a capacitor at V = 0 (film: wurtzite Ga0.67Sc0.33N (0001), both electrodes: HfN (111) with Hf termination) (8 cation planes thick, ordered alloy with zigzag chains of the rarer cation, rock-salt HfN strained to fit the film, single domain, at the interface that the polarization points toward) was studied in r²SCAN+rVV10 (remark: not checked against measurements; an interface reacted), where its areal density of contacts from the film's Sc to the electrode's Hf equals 10.6 per nm², its shortest length of contacts from the film's Sc to the electrode's Hf equals 3.55 Å and its mean length of contacts from the film's Sc to the electrode's Hf equals 3.59 Å.